SnWS4 (Imma)
functional: RPBE
D(E) averaged from about 0.4 eV below to about 0.4 eV above EF: 0.367 states/eV per atom

VMoN2 (P-3m1), (10-10) surface, 7.3 Å film
functional: GGA-PBE
work function φ: 4.43 eV

RhSi (rhodium monosilicide) (P21/c), (0 0 1) slab, thickness t = 10.2 Å
functional: RPBE
remark: doubtful: it includes the strain energy of another functional's geometry
specific surface energy: 1.33 J m-2

In2ZnMg3 (P-62m), neutral H interstitial (H(i)), 36-atom supercell, referenced to the pure elements
functional: r2SCAN+SOC
remark: doubtful: it includes the strain energy of another functional's geometry
energy of formation: 0.29 eV

WTe2 (Pmn21)
functional: LDA
remark: doubtful: it includes the strain energy of another functional's geometry
formation enthalpy: -0.11 eV per atom
experimental value: formation enthalpy -38 kJ/mol (single crystal, 298.15 K, fluorine combustion calorimetry)

W4SSe7 (P3m1), neutral S on the W site (S(W)) (site 2 of 4), 36 atoms per supercell
functional: LDA
computed occupied-unoccupied gap: 0.000 eV

Zr3HfO8 (P1)
functional: GGA-PBE
remark: doubtful
formation enthalpy: -3.46 eV per atom

(1 1 0) ScB2N3 surface (C2/m), thickness t = 7.6 Å
functional: LDA
EA: 3.01 eV

Ge7C (P-43m)
functional: LDA
B0: 89 GPa

α-Ga2O3 (R-3c), (0001) surface, 11.2 Å film
functional: SevenNet-l3i5 (machine-learned potential)
specific surface energy: 0.86 J m-2

Heusler SnFe2Ti, substitutional Co impurity at the Fe site (Co(Fe)), dopant: Co, 25%
functional: GGA-PBE
remark: doubtful: the average over energy may be far from the value at the Fermi level itself, and can even change the other way
spin polarization near the Fermi level: 28.88 %

ZrHf (P-6m2), substitutional Na impurity at the Zr site (Na(Zr)), substituted fraction x = 1/18
functional: PET-OMat-S (machine-learned potential)
substitutional energy: 1.73 eV